{"compound": "amorphous Ga-Zn oxide (Ga:Zn = 2:1)", "system": "Ga atom (bonded to 4 O; 3.12 Å from the defect) at an O vacancy holding one H (charge +1; as H on metal; the missing O was bonded to 2 Ga and 1 Zn; nearest metals Zn at 1.9 Å, Ga at 2.0 Å, Ga at 2.5 Å, Ga at 3.1 Å and Ga at 3.2 Å)", "method": "HSE06 on r2SCAN geometries", "remark": "such values missed their lab check; a learned potential made the glass", "⁷¹Ga QCC (C_Q) [MHz]": -15.9}
{"compound": "amorphous GaZnO_x (Ga/Zn = 5/1)", "system": "Ga atom (bonded to 5 O; 3.95 Å from the defect) at an O vacancy (charge 0; the missing O was bonded to 2 Ga and 1 Zn; nearest metals Ga at 1.6 Å, Ga at 1.6 Å, Zn at 2.3 Å, Ga at 2.9 Å and Ga at 3.2 Å)", "method": "LAK on r2SCAN geometries", "remark": "such values missed their lab check; a learned potential made the glass", "⁷¹Ga QCC (C_Q) [MHz]": -11.3}
{"compound": "amorphous InGaO_x (In/Ga = 1/5)", "system": "Ga atom (with a share of the trapped electrons; neighbours O at 1.85, 1.92 and 1.94 Å; nearest metal Ga at 2.47 Å; 3.11 Å from the defect) at interstitial H (charge -1; as a hydroxyl; nearest metals Ga at 2.6 Å, In at 2.7 Å, Ga at 2.8 Å, Ga at 3.1 Å and Ga at 3.2 Å)", "method": "LAK on r2SCAN geometries", "remark": "such values missed their lab check; a learned potential made the glass; metals trap two of the electrons, and in HSE06 such forms are almost never as stable as charge +1; includes a lasting rearrangement of the glass", "⁷¹Ga QCC (C_Q) [MHz]": -28.4, "EFG asymmetry parameter η": 0.36}
{"compound": "amorphous multicomponent oxide with In, Ga and Zn cations in a mole ratio of 1:4:1", "system": "Ga atom (bonded to 4 O; 3.05 Å from the defect) at an O vacancy (charge +2; the missing O was bonded to 1 In, 1 Ga and 1 Zn; nearest metals Ga at 2.0 Å, Zn at 2.3 Å, In at 2.8 Å, Ga at 3.1 Å and Zn at 3.1 Å)", "method": "HSE06 on r2SCAN geometries", "remark": "such values missed their lab check; a learned potential made the glass; includes a lasting rearrangement of the glass", "⁷¹Ga QCC (C_Q) [MHz]": 9.6}